{"compound": "an O vacancy near the interface of HfO2/SiO2 on Si(001)", "system": "4.5 Å into the amorphous HfO2 from interface 2, the first interface of SiO2 with HfO2, at a site bonded to 3 Hf", "method": "HISS", "remark": "one site in one model; a metastable level in HSE06; the glass itself may hold the carrier; a nearby site is lower; a lower state of another sort isn't counted; not converged with the cell's size; the same calculation in HSE06 missed its lab check", "+1/0 CTL with respect to the VBM of Si [eV]": 1.30}
{"compound": "O_3≡Si• center near the Si(001)/nitrided SiO2 interface", "system": "at a depth of 5.9 Å in amorphous SiO2 from interface 1", "method": "r²SCAN", "remark": "one site in one model; one charge is only metastable; the same calculation in HSE06 missed its lab check", "+1/0 CTL with respect to the VBM of Si [eV]": -0.20, "0/-1 CTL with respect to the VBM of Si [eV]": 1.53}
{"compound": "interstitial H near the interface of Si4O5N2 on Si(001)", "system": "0.5 Å into the Si from interface 2, bonded to 1 N at charge +1, bonded to 1 Si at charge -1", "method": "r²SCAN", "remark": "one site in one model; a metastable level in HSE06; the same calculation in HSE06 missed its lab check", "0/-1 CTL with respect to the VBM of Si [eV]": 0.49}
{"compound": "an N vacancy near the interface of Si3N4 on Si(111)", "system": "5.1 Å into the amorphous Si3N4 from interface 2, at a site bonded to 3 Si", "method": "HISS", "remark": "one site in one model; not converged with the cell's size; the same calculation in HSE06 missed its lab check", "+1/-1 CTL with respect to the VBM of Si [eV]": 1.41}
{"compound": "unsaturated bond on a Si atom bonded to three other Si atoms, close to the interface of HfO2 on Si(001)", "system": "distance from interface 2 0.7 Å, within Si, underside (001) face adjoining HfO2", "method": "HSE06", "remark": "one site in one model; this method failed its lab check", "0/-1 CTL with respect to the VBM of Si [eV]": 0.05, "E_CBM(Si) − ε(0/-1) [eV]": 1.08, "trap energy ET − EV for the 0/-1 transition, with respect to the a-HfO2 valence band [eV]": 2.91, "energy from the 0/-1 transition level up to the amorphous HfO2 CBM [eV]": 2.64}
{"compound": "vacant O site near the interface of the Hf0.5Zr0.5O2/SiO2 stack on the (001) face of Si", "system": "site bound to 2 Si in amorphous SiO2, 2.2 Å from interface 1, where SiO2 meets the upper (001) face of silicon", "method": "HSE06", "remark": "one site in one model; one charge is only metastable; not converged with the cell's size; this method missed its lab check", "+2/+1 CTL with respect to the VBM of Si [eV]": -0.96, "E_CBM(Si) − ε(+2/+1) [eV]": 2.08, "trap energy ET − EV for the +2/+1 transition, with respect to the a-SiO2 valence band [eV]": 2.84, "energy from the +2/+1 transition level up to the amorphous SiO2 CBM [eV]": 4.63, "trap energy ET − EV for the +2/+1 transition, with respect to the a-Hf0.5Zr0.5O2 valence band [eV]": 2.15, "energy from the +2/+1 transition level up to the amorphous Hf0.5Zr0.5O2 CBM [eV]": 3.16}